Calculations on substitutional Ir on the Ga site in ZB GaAs (electrically neutral, 1x10^20 defects/cc) with r2SCAN + T-matrix and Boltzmann transport (remark: this method missed its lab check; rough, as its electronic state depends on the k-points; rough, as its distortion may be an artifact of one k-point) yield a lattice thermal conductivity at 300 K (free paths limited by boundaries to 20 nm) of 5.11 W/(m K), a lattice thermal conductivity at 300 K (free paths limited by boundaries to 100 nm) of 8.68 W/(m K) and a lattice thermal conductivity at 300 K (free paths limited by boundaries to 1000 nm) of 11.5 W/(m K).
With r2SCAN ΔSCF on r2SCAN+rVV10 geometries, we obtain for an O atom (bonded to H and C, and to Si of the surface) of intact adsorbed EtOH on pristine Si<sub>0.5</sub>Ge<sub>0.5</sub>(100) with buckled dimers in a p(2×2) arrangement (coverage = 0.82/nm2) (remark: not checked against measurements; one random arrangement of the alloy) a core-level O 1s binding-energy shift (relative to O bonded to H and C in gaseous EtOH) of 0.83 eV, an initial-state part of the O 1s shift (relative to O bonded to H and C in gaseous EtOH) of 3.75 eV and a final-state (screening) part of the O 1s shift (relative to O bonded to H and C in gaseous EtOH) of -2.92 eV.
Calculations on O on P's site next to O on P's site in zinc-blende GaP (F-43m) (charge -2, C1 symmetry, local vibrational mode: the 2nd highest of 5, shared by the defect's O and O) with PBEsol at r2SCAN's lattice (remark: the cell may be too small) yield a harmonic wavenumber (64-site cell, one k-point) of 485 cm-1.
With LAK on r2SCAN geometries, we obtain for a Zn atom (bonded to 4 O; 3.88 Å from the defect) at interstitial H (charge +1; as a hydroxyl; nearest metals Zn at 2.2 Å, Zn at 2.6 Å, Ga at 2.7 Å, Ga at 2.8 Å and In at 2.9 Å) in non-crystalline In–Ga–Zn oxide with [In]:[Ga]:[Zn] = 1:2:1 (remark: such values missed their lab check; a learned potential made the glass) a quadrupole coupling C_Q of ⁶⁷Zn of 17.7 MHz.
Calculations on a vacancy on the O sublattice complexed with substitutional La on the Al site in alpha-Al<sub>2</sub>O<sub>3</sub> (charge +1, spin 1/2, about C1 symmetry, nucleus: Al with 5 O at 1.81 to 1.96 Å, with the most spin) with r2SCAN on HSE06 geometries (remark: the isotropic part lacks core polarization) yield an isotropic ²⁷Al hyperfine coupling a of 246 MHz and an axial ²⁷Al hyperfine coupling b (A∥ = a + 2b) of 18.4 MHz.
With r2SCAN ΔSCF, we obtain for Ga on Ge's site next to N on Ge's site in diamond-cubic Ge (Fd-3m) (at the measured lattice, charge 0, atom: N with 3 Ge at 2.08 to 2.09 Å and 1 Ga at 2.18 Å, part of the defect) (remark: such values missed their lab check; one k-point can split like atoms by about 0.3 eV; less sure, as charge may have moved towards the hole) a core-level N 1s binding-energy shift (relative to N on Ge's site at charge -1) of 1.27 eV and a final-state (screening) part of the N 1s shift (relative to N on Ge's site at charge -1) of -0.26 eV.
With HSE06 on r2SCAN geometries, we obtain for an O atom (bonded to 1 Ga and 3 Zn; 3.04 Å from the defect) at an O vacancy holding one H (charge +1; as H on metal; the missing O was bonded to 1 In, 1 Ga and 2 Zn; nearest metals Zn at 1.9 Å, Zn at 2.0 Å, Ga at 2.4 Å, In at 2.4 Å and Zn at 2.9 Å) in non-crystalline In–Ga–Zn oxide with [In]:[Ga]:[Zn] = 1:3:6 (remark: such values missed their lab check; a learned potential made the glass) a quadrupole coupling C_Q of ¹⁷O of 4.07 MHz.
With harmonic transition-state theory on rev-vdW-DF2, we obtain for the reaction Al(CH3CH(CH2)CH3)3* → Al(CH3CH(CH2)CH3)2* + CH3CH(CH2)CH3* on Al/Ni-terminated NiAl(110) precovered with 1.2 iPr-amd per nm² (1.64 nm² cell, iPr-amd: N,N'-diisopropylacetamidinate) (remark: this method missed its lab check on clean surfaces' barriers; it may split as it lands; getting through the layer probably has a higher barrier; may be too fast, as any rise to the separated fragments isn't counted) a log10 of the forward rate constant in s⁻¹ (200 °C) of 6.6, a log10 of the forward rate constant in s⁻¹ (300 °C) of 7.2 and a log10 of the forward rate constant in s⁻¹ (400 °C) of 7.6.
Calculations on an N atom (in C12H35HfN4; bonded to H, 2 C and Hf; donating an H bond to O; one of 3 alike) of reacted Hf(NEtMe)4 (turned into C12H35HfN4 (with H3 from the slab, on O)) on TiN(111), with a full layer of O in the places of the next N, and H on one O in three (coverage 0.62 per nm²) with r2SCAN ΔSCF on r2SCAN+rVV10 geometries (remark: not checked against measurements; an idealized termination; other products may be lower; the hole is probably overscreened in this small cell) yield a core-level N 1s binding-energy shift (relative to N bonded to 2 C and Hf in gaseous Hf(NEtMe)4, after adding the adsorbate-free surface's work function) of 1.61 eV and a final-state (screening) part of the N 1s shift (relative to N bonded to 2 C and Hf in gaseous Hf(NEtMe)4, after adding the adsorbate-free surface's work function) of -1.22 eV.
With HSE06, we obtain for substitutional N on the Si sublattice with added H, close to the interface of SiO<sub>2</sub> on Si(001) (model 2) (z = 8.3 Å into Si, with z = 0 at interface 1) (remark: one site in one model; not checked against measurements) a binding energy (positive if bound) relative to a free H atom (charge +1 before and after) of 2.19 eV.
Calculations on the band of the antisymmetric Hf-O stretch of O bonded to four Hf (mixed with the antisymmetric Hf-O stretch of O bonded to three Hf; one mode per cell) at the reacting site after the step HfCl4 → HfCl3* + Cl* on m-HfO<sub>2</sub>(-111) surface without adsorbates (lateral cell size 1.3 nm²) with r2SCAN+rVV10 (remark: such values missed their lab check in r2SCAN+rVV10; the product may have lower forms; less sure, as it couples to atoms that were held) yield a harmonic wavenumber of 463 cm-1.
With HSE06 (partly with r2SCAN force constants) + T-matrix and Boltzmann transport, we obtain for substitutional Sc on the C site in 4H-SiC (No. 186) (4H, h-site C, charge +3, 2 unpaired electrons, Sc off-site, interstitial-plus-vacancy-like, no free-carrier scattering, 1×10²⁰ cm⁻³, 300 K, RTA) (remark: the same calculation in r2SCAN missed its lab check on dopants that give free carriers; the defect's scattering is probably a little low; leaves out scattering by the defect's spin or reorientation; from a small supercell, whose images affect the defect strongly) a phonon frequency (below which 50% of the heat is carried) of 2.1 THz and a phonon mean free path (below which 50% of the heat is carried) of 2400 nm.